When the band of the bend of OH bonded to Si (mixed with the Si-O stretch of OH bonded to Si; motion of the slab's own bonds; 2 modes per cell) at the reacting site before the step O-HfBr3* + H → O-HfBr2* + HBr (earlier: HfBr4 binds at O-H and loses Br as HBr) on hydroxylated α-cristobalite SiO2(101) (single silanols, 4.9 OH/nm²) (1.6 nm² cell) is calculated with r2SCAN+rVV10 (remark: such values missed their lab check in r2SCAN+rVV10; less sure, as it couples to atoms that were held), the harmonic wavenumber of the band's lowest mode is 864 cm-1, the harmonic wavenumber of the band's highest mode is 896 cm-1, the harmonic wavenumber (as seen by a field normal to the surface) is 884 cm-1 and the harmonic wavenumber (as seen by a field parallel to the surface) is 872 cm-1.

When the band of the bend of CH bonded to two C and Ru (mixed with the bend of OH bonded to two Al; the 5th highest in wavenumber of 5 such; 6 modes per cell) at the reacting site after the step O-H* + RuCp2 → O-Ru(C5H5)* + CpH on surface-hydroxylated α-Al2O3(0001) with bridge-bonded OH at an areal density of 15.3 nm⁻² (1.4 nm² cell) is calculated with r2SCAN+rVV10 (remark: such values missed their lab check in r2SCAN+rVV10; the product may have lower forms), the harmonic wavenumber of the band's lowest mode is 779 cm-1 and the harmonic wavenumber of the band's highest mode is 832 cm-1.

When the band of the antisymmetric C-H stretch of CH3 bonded to C (6 modes per cell) at the reacting site before the step O-H* + O-SiH2(NHtBu)* → (O)2SiH2* + tBuNH2 (earlier: SiH2(NHtBu)2 binds at O-H and loses NHtBu as tBuNH2) on InGaZnO4 (amorphous, surface OH: 6.9 nm⁻²) (1.2 nm² cell) is calculated with r2SCAN+rVV10 (remark: such values missed their lab check in r2SCAN+rVV10; one small patch, and a learned potential made the glass), the harmonic wavenumber of the band's lowest mode is 3059 cm-1, the harmonic wavenumber of the band's highest mode is 3104 cm-1, the harmonic wavenumber (as seen by a field normal to the surface) is 3074 cm-1 and the harmonic wavenumber (as seen by a field parallel to the surface) is 3094 cm-1.

When the band of the O-H stretch of weakly hydrogen-bonded OH bonded to Ga (the lower in wavenumber of 2 such; 5 modes per cell) on GaN(0001) with OH and H2O coadsorbed in a 3:1 ratio and occupying all top-layer Ga sites (1.0 nm² cell) is calculated with r2SCAN+rVV10 (remark: the slab has an unscreened polarization field), the harmonic wavenumber of the band's lowest mode is 3648 cm-1, the harmonic wavenumber of the band's highest mode is 3689 cm-1, the harmonic wavenumber (as seen by a field normal to the surface) is 3676 cm-1 and the harmonic wavenumber (as seen by a field parallel to the surface) is 3668 cm-1.

We ran r2SCAN+rVV10 on the band of the antisymmetric C-H stretch of CH3 bonded to C (4 modes per cell) at the reacting site after the step ZnEt2 → ZnEt* + Et* on clean Ru(0001) surface (1.0 nm² cell) (remark: such values missed their lab check in r2SCAN+rVV10; the product may have lower forms) and found that its harmonic wavenumber of the band's lowest mode is 3040 cm-1 and its harmonic wavenumber of the band's highest mode is 3098 cm-1.

When the band of the bend of OH bonded to two Zr (the higher in wavenumber of 2 such; 3 modes per cell) at the reacting site after the step O-H* + SiMe3(NMe2) → O-SiMe3* + HNMe2 on hydroxylated m-ZrO2(001) surface at a bridging OH coverage of 7.5 nm⁻² (1.1 nm² cell) is calculated with r2SCAN+rVV10 (remark: such values missed their lab check in r2SCAN+rVV10; the product may have lower forms), the harmonic wavenumber of the band's lowest mode is 1067 cm-1 and the harmonic wavenumber of the band's highest mode is 1113 cm-1.

We ran r2SCAN+rVV10 on the band of the Si-N stretch of NH2 bonded to Si (mixed with the motion of the slab's own bonds; 3 modes per cell) at the reacting site after the step N-H* + Hf(MeCp)2Me(OMe) → N-Hf(MeCp)2(OMe)* + CH4 on β-Si3N4(0001) surface terminated with 6.0 NH2 and 6.0 NH per nm² (1.5 nm² cell) (remark: such values missed their lab check in r2SCAN+rVV10; the product may have lower forms) and found that its harmonic wavenumber of the band's lowest mode is 836 cm-1, its harmonic wavenumber of the band's highest mode is 865 cm-1, its harmonic wavenumber (as seen by a field normal to the surface) is 865 cm-1 and its harmonic wavenumber (as seen by a field parallel to the surface) is 855 cm-1.